Calculated properties

TaNb12Al3 (Pmmm) by r2SCAN meta-GGA → L* value 82, color coordinate a* 0.00, CIE b* 3, CIELAB chroma C* 3
intermetallic MgPd3Ga (Cmcm, No. 63) by r2SCAN meta-GGA → plasma frequency ω_p 5.92 eV, root mean square (RMS) electron velocity on the Fermi surface 7.28 ×10⁵ m/s, electrical resistivity times electron MFP 10.9 ×10⁻¹⁶ Ω m², minimum plasma frequency 5.59 eV, maximum plasma frequency 6.41 eV, ρλ along the most favorable axis 9.18 ×10⁻¹⁶ Ω m²